Ca2Rh3Au in R-3m was studied in r2SCAN, where its magnetic moment equals 0.0 μB per atom.
YNi5P2 in Immm was studied in r2SCAN, where its interband ε2 (3 eV) equals 8.5 and its interband ε2 (5 eV) equals 6.3.